Computed values

Calculations on Ru in place of W at the WSi2(110) (tetragonal) / TaN(0001) (WC-type, Ta-terminated) coincidence interface (areal solute density 1/0.71 nm⁻², commensurate 4:9 surface cells, θ = 0.2°, ε(TaN) = 3.1%, 2.3%) with r2SCAN (remark: not checked against measurements; an idealized interface, with no sites tried inside the TaN; the host has moments that may be an artifact; the conductor would break within itself first) yield a bulk-to-surface segregation energy (substitutional in WSi2 to the TaN fracture face, negative when the surface is preferred) of 0.14 eV.